First-principles data

tantalum digermanide (Pnma, no. 62), isolated Ga solute atom by LDA → E_sol(Ga) 0.57 eV, solution energy of Ga at the solubility limit 0.65 eV, Ga solute misfit volume ΔV 1.1 Å3, excess of the dissolution enthalpy at saturation over its element-referenced value 0.08 eV
Mg31TiIrV15O72 (P3, no. 143) by r²SCAN → enthalpy of formation -2.75 eV atom⁻¹
GaCrSiO5 (P-1, no. 2) by r²SCAN → maximum local magnetic moment 2.41 μB, magnetic polarization J 0.00 T, energy gain of the FM state over the most stable alternative spin configuration -32 meV per magnetic atom
YZrAs2 (P6_3/mmc, no. 194) by r²SCAN → bulk modulus K 99 GPa
SrCuAl3 (I4mm, no. 107), (103) face by r²SCAN → specific surface energy 1.08 J m-2
ThPd4Pt8 (I4/mmm) by r²SCAN → calculated band gap 0.00 eV
Cd3AsCl3 (Pnma, no. 62) by HSE → calculated band gap 2.46 eV
TiC53 (F-43m, no. 216) by HSE → mass density 3.63 g/cm³, E_hull (compound itself excluded from the hull) 274 meV/atom
wurtzite AlN (P63mc), interstitial Co by r²SCAN, against HSE06's band edges → donor ionization energy 1.44 eV, acceptor level above the VBM 4.66 eV, deepest defect level measured from the nearest band edge 1.44 eV
Ba2CaThH2O4 (P2_1/c, no. 14) by r²SCAN → mass density 5.68 g/cm³, cohesive energy 5.41 eV atom⁻¹
Ni16SnSi7O32 (P-43m, no. 215) by r²SCAN+U → maximum local magnetic moment 1.71 μB, magnetic polarization J 0.00 T, energy gain of the FM state over the most stable alternative spin configuration -3 meV per magnetic atom
tantalum borate (I4_1/amd, no. 141), (101) face by r²SCAN → specific surface energy 0.98 J m-2